We ran PBEsol ΔSCF on r2SCAN+rVV10 geometries on a surface Zn atom (bonded to 3 O, and to S of the adsorbate; level with the adsorbate-free surface's top heavy atom) beside intact adsorbed EtSH on pristine wurtzite ZnO(10-10) (surface coverage 0.75 nm⁻²) (remark: its lab check passed, but had no case like this; its calibration, in a metal, may not carry over; at best metastable, as a reacted form is lower) and found that its Zn 2p3/2 BE (vs. E_vac of the adsorbate-free surface, one-point calibration to experiment) is 1026.39 eV.
When a Zn atom (bonded to 3 O of the surface) of the adsorbed product of the step O-H* + O-ZnEt* → (O)2Zn* + C2H6 (earlier: ZnEt2 binds at O-H and loses Et as C2H6) on surface-hydroxylated (0001) α-Al2O3 (areal density of bridging OH = 15.3 nm⁻²) (surface coverage 0.73 nm⁻²) is calculated with HSE06 ΔSCF on r2SCAN+rVV10 geometries (remark: its lab check passed, but had no case like this; its calibration, in a metal, may not carry over; the product may have lower forms), the Zn 2p3/2 BE (vs. E_vac of the adsorbate-free surface, one-point calibration to experiment) is 1025.85 eV.